Computed values

| compound | symmetry | system | theory | remark | result |
|---|---|---|---|---|---|
| wurtzite gallium(III) nitride | - | Mn–N complex (Mn_Ga–Nᵢ), charge -1, Cs symmetry, local vibrational mode: the 2nd highest of 3 | RPBE at r²SCAN's lattice | may lie within the host's longitudinal optical band | mode frequency (harmonic) 765 1/cm |
| clean Ir(111) | - | band of the bend of IrH bonded to 9 Ir (the higher in wavenumber of 2 such; one mode per cell) at the reacting site after the step H2 → H* + H* (H2 dissociates at a bond to H), simulation cell of 1.0 nm² | rev-vdW-DF2 | such values missed their lab check in r2SCAN+rVV10; the product may have lower forms | harmonic normal-mode frequency 446 1/cm |
| diamond cubic silicon | Fd-3m | Se–Sn complex (Se_Si–Sn_Si), N↑ − N↓ equivalent to 1 μB at q = +1 and 0 μB at q = 0 | HISS | from an extrapolated curve; such barriers missed their lab check, and real ones can be far lower | classical electron trapping barrier from configuration-coordinate potential energy curves, defect charge +1 before capture 0.78 eV |
| monoclinic gallia | - | Li–S complex (Li_Ga–S_O), charge +1, spin 1/2, on the Ga site with 4 O at a mean 1.84 Å and the O site with 3 Ga at a mean 1.91 Å, about C1 symmetry, nucleus: O with 1 S at 1.59 Å, 1 Ga at 1.94 Å and 1 Li at 1.94 Å, 1.59 Å from the atom with the most spin | PBEsol on HSE06 geometries | this charge is never the stable one | isotropic hyperfine parameter a for ¹⁷O -6.63 MHz; anisotropic ¹⁷O hyperfine coupling constant b (A∥ = a + 2b) -23.6 MHz; C_Q(¹⁷O) -9.38 MHz; spin-up minus spin-down electron count in the atom's Voronoi cell 0.137 electrons |
| monoclinic zirconium oxide | - | Ga–vacancy complex (Ga_Zr–v_O), charge 0, spin 1/2, on the O site with 3 Zr at a mean 2.09 Å, about C1 symmetry, nucleus: O with 4 Zr at 2.11 to 2.28 Å, 4.97 Å from the atom with the most spin | HSE06 | this charge is never the stable one | isotropic hyperfine parameter a for ¹⁷O -6.29 MHz; anisotropic ¹⁷O hyperfine coupling constant b (A∥ = a + 2b) -1.05 MHz; C_Q(¹⁷O) -0.74 MHz; asymmetry parameter of the electric-field-gradient (EFG) tensor 0.86; spin-up minus spin-down electron count in the atom's Voronoi cell 0.008 electrons; spin-up minus spin-down s occupation in the atom's PAW sphere 0.001 electrons |
| 1L-ZrSe₂ on polar 1L-CuBiP₂Se₆ | - | √3×√3-on-1×1 stacking rotated by 30°, strain put on the polar layer, its polarization switched from pointing away from ZrSe₂ to pointing toward it | r²SCAN+rVV10 | not checked against measurements | total-energy change per area, ΔE_tot/A -0.61 meV/Å²; change in the vacuum-to-vacuum electrostatic potential difference, Δ(φ_above − φ_below) 0.569 V; change in the valence band discontinuity ΔE_v (ZrSe₂ minus polar layer) -0.273 eV; shift in CB offset, ZrSe₂ edge minus polar-layer edge -0.262 eV; change in the site-averaged electrostatic potential difference (ZrSe₂ minus polar layer) 0.281 V |
| Ni(CO)₄* → Ni(CO)₃* + CO* on Al-terminated Ni₂Al₃(10-11) | - | - | rev-vdW-DF2 | this method missed its lab check | intrinsic activation energy of the surface step, from the adsorbed reactant 0.24 eV; E_TS relative to the gas-phase reactant -1.91 eV |
| wurtzite AlN | P63mc | K on Al's site, charge -2, atom: Al with 4 N at 1.80 to 1.92 Å, 3.2 Å from the defect | r²SCAN ΔSCF | such values missed their lab check, which had only other elements | change in aluminum 2p binding energy from its perfect-crystal value -1.22 eV; initial-state term of ΔE_B(Al 2p) (defective minus perfect crystal) -1.20 eV; screening contribution to the Al 2p binding-energy shift with respect to the pristine crystal -0.02 eV |